Within r2SCAN+D3(BJ)-ATM, YAgSe₂ (space group P-3m1, #164) is found to have a hole mass (harmonic mean over directions) of 0.343 m_e.
Within r2SCAN+D3(BJ)-ATM+SOC, LaZnSi (space group I41md) is found to have a calculated band gap of 0.00 eV.
TiIrRhPt (space group Pmmm, #47) (-3% uniaxial strain along [100]) was studied in LDA, where its density of states within about 0.2 eV of the Fermi level equals 0.478 states/eV per atom and its mean Fermi velocity equals 5.469 10⁵ m/s.
Rb₂KInBr₄ (space group P2/m, #10) was studied in r²SCAN, where its lowest optical phonon at the zone centre (negative if imaginary) equals 25.05 cm⁻¹, its mean electronic relative permittivity equals 2.935 and its long-wavelength refractive index (mean over directions) equals 1.713.
Within r²SCAN, Sr₄Te₃ (space group R-3m, #166) (-2% uniaxial strain along [11-20]) (remark: without LO-TO splitting) is found to have a highest zone-center phonon frequency of 153 cm⁻¹.
LiTaIrAl (space group F-43m, #216) was studied in r2SCANh, where its calculated band gap equals 1.13 eV.
Within PBEsol, Sr₃NF₃ (space group Pm-3m, #221) is found to have a volume of 19.1 Å³ per atom.
Within PBEsol, Sr₂Pt₃Sn (space group R-3m, #166) is found to have a formation energy of -0.82 eV per atom.
MgSnO₃ (space group R32, #155) was studied in HSE06, where its calculated smallest direct gap equals 4.106 eV.
Within HSE06, SrFe₂S₄ (space group I4/m, #87) is found to have a volume of 23.8 Å³ per atom.
YNiHgGe2 (space group I-4m2) (+0.75% biaxial strain in the (001) plane) was studied in MACE-MPA-0 (machine-learned potential), where its lowest optical phonon at the zone centre (negative if imaginary) equals -46.95 cm⁻¹.
Within HISS, Sm₂Rh₆BC (space group Fm-3m, #225) is found to have a density of states within about 0.2 eV of the Fermi level of 1.460 states/eV per atom, a spin polarisation near the Fermi level of 95.90 % and a largest spin moment on one atom of 5.245 μB.